Computed values

crystal; functional; remark; Em(W_Cu–V_Cu) [eV]
W diffusion in bulk Cu; RPBE; the same calculation in r2SCAN missed its lab check; 1.14